DFT-r2SCAN predicts that tetragonal Nb$_{6}$PtGa (I4/mmm, No. 139) has a spectral width of the indefinite-permittivity range of 0.00 eV and an absorptive part ε$_{2}$ of the interband dielectric function averaged from 800 to 2500 nm of 59.
DFT-r2SCAN gives monoclinic Ca$_{2}$AcSbO$_{6}$ (Pc, No. 7) a V$_{zz}$(Ac) of -27.7 ×10²¹ V/m², an Ac-site field-gradient asymmetry parameter of 0.08, a V$_{zz}$(Sb) of -1.77 ×10²¹ V/m², a Sb-site field-gradient asymmetry parameter of 0.77, a Sb quadrupolar coupling magnitude of 23.2 MHz and a Sb NQR frequency ν$_{NQR}$ (highest line) of 6.39 MHz.